First-principles data

r²SCAN+D3(BJ) gives W2ZrS2Se4 (P3m1) an energy of formation of -0.9 eV per atom.